When ordered AlSb0.5P0.5 (No. 122) is calculated with the study of doping limits (r2SCAN, against HSE06's band edges), the n-type pinning energy below the CBM is -0.56 eV and the p-type doping limit above the VBM is -0.32 eV.
When a (10-1) slab of Sr3Ga3N5 (No. 2) is calculated with r2SCAN+rVV10 (remark: about 0.5 eV more on a face of like energy), the semilocal EA is 0.88 eV and the IE (semilocal DFT) is 2.77 eV.
We ran r²SCAN on WNiSi (No. 62) and found that its V/N is 13 Å³/atom.
We ran r²SCAN on Zr2CdIn3 (Cmmm) and found that its heat of formation is -0.4 eV atom⁻¹.
We ran r²SCAN on the (111) surface of La3Tl (Pm-3m) and found that its H adsorption energy (r2SCAN) is -0.93 eV, its *NH2 adsorption energy ΔE from r2SCAN is -1.37 eV and its atomic hydrogen adsorption energy minus NH2 adsorption energy from the r²SCAN meta-GGA is 0.44 eV.
We ran r2SCAN with independent particles and HSE06's gap, at 589 nm on Ba2Si5N8 (Pmn21) (gap: HSE06, wavelength: 589, thickness: 500) and found that its real part of the refractive index at 589 nm (provided the direct gap exceeds the photon energy) is 2.14 and its birefringence at 589 nm (if below the direct band gap) is 0.017.
We ran r²SCAN on Sc3SiS2 (C2/m) and found that its V/N is 19 Å³/atom.
We ran r2SCAN+rVV10 on ZnWB4C16N16 (No. 164) (remark: the magnetic order is undecided) and found that its maximum magnetic moment on an individual atom is 0.74 μB, its magnetization is 0.04 T and its min(E_non-FM) − EFM is 0.0 meV per magnetic atom.